Computed values

Q: What does r2SCAN+rVV10 give for the reaction ZnEt* → Zn* + Et* (further dissociation; following ZnEt2 → ZnEt* + Et*; the grafted Zn is bonded to one O of the surface) on clean monoclinic ZrO2(-111) (1.33 nm² cell) (remark: the saddle may be that of another motion)?
A: The Bader atomic charge Q(Zr) of the reacting atom in the transition-state structure is 2.55 e, the Bader atomic charge Q(O) of the reacting atom in the transition-state structure is -1.28 e, the Bader atomic charge Q(Zn) of the reacting atom in the transition-state structure is 1.24 e and the Bader atomic charge Q(C) of the reacting atom in the transition-state structure is -0.39 e.

Task: estimate the r2SCAN+rVV10//rev-vdW-DF2 result for the reaction AlH(MeCp)* → Al(MeCp)* + H* on Al-terminated D023-ZrAl3(110) (remark: this method puts whole depositions too far uphill).
Answer: reaction energy at infinite separation of the adsorbed species -0.01 eV

Task: estimate the PBEsol result for Si3N4 (P31c) (α-Si3N4-type structure, in tension along [2-1-10], other stresses relaxed) (remark: not checked against measurements).
Answer: engineering strain corresponding to the ideal tensile strength 17.5 %

Task: estimate the HSE06//r2SCAN+rVV10 result for the removal of one surface atom as Si(g) on pristine p(2×2)-reconstructed Si0.5Ge0.5(100) slab with tilted dimers after O adsorption at 19.6 per nm² (1.23 nm² cell) (remark: not checked against measurements; a rebuilt layer, which a real surface needn't reach; an upper bound; one random arrangement of the alloy).
Answer: removal energy at the easiest site found, with any ligands taken from the surface 7.95 eV